{"compound": "Sb2O3", "space_group": "Pccn", "system": "O vacancy, site 4c at 0.25 0.25 0.02", "method": "DFT-HSE06", "remark": "further charges may be stable", "transition level above valence band (+2/0) [eV]": 2.08, "transition level below conduction band (+2/0) [eV]": 1.11}
{"compound": "BaLa₂PdO₅", "space_group": "P4/mbm", "system": "Mg_La", "method": "r²SCAN with HSE06 band edges", "remark": "further charges may be stable", "emission width at 300 K (electron capture at charge 0) [eV]": 0.56}
{"compound": "(0001) VFe₄AlSi₂ surface", "space_group": "R3̄m", "system": "outermost layer Fe, subsurface Si, from the bulk band edges", "method": "DFT-r2SCAN", "ionization energy [eV]": 3.74}
{"compound": "(0 0 1) PbCl2-type CaF₂ surface", "system": "outermost layer F, subsurface Ca", "method": "DFT-r2SCAN", "outer atoms move out from slab middle (F) [Å]": 0.03}
{"compound": "(1 0 0) orthorhombic BaGeO₃ surface", "system": "outermost layer Ge, subsurface Ba₂O₆", "method": "DFT-r2SCAN", "surface energy [J/m²]": 0.84}
{"compound": "(0001) MgCr₃(SO₄)₆ surface", "space_group": "R3", "system": "outermost layer Cr, subsurface MgO₃", "method": "DFT-r2SCAN", "work function [eV]": 4.68}
{"compound": "RbZn₄(BO₃)₃", "space_group": "P2/c", "system": "V_B, Wyckoff position 2f (0.5, 0.65, 0.25), growth conditions most favorable for the defect", "method": "r²SCAN with HSE06 band edges", "remark": "further charges may be stable", "formation energy with Fermi level in mid gap [eV]": 4.38}
{"compound": "(0 1 0) Sr₆Fe(CN₂)₂N₃ surface", "space_group": "P2₁2₁2", "system": "outermost layer a half-occupied layer of N, subsurface C, N, Sr, Sr, SrN, FeN, SrN, Sr, Sr, N, C, 2 N and C, from the bulk band edges", "method": "DFT-HSE06", "electron affinity [eV]": 1.35}